DFT results

According to HSE, Be on In's site next to Se on P's site in zinc-blende InP (F-43m) (remark: shallow levels aren't counted) has an only stable charge state of 0 e. At the HSE level, the H vacancy in orthorhombic Li₂(OH)I (Pnma) shows an ε(+/0) − Ev of 1.58 eV, an Ec − ε(+/0) of 3.87 eV, an ε(0/−) − Ev of 2.27 eV and an Ec − ε(0/−) of 3.18 eV.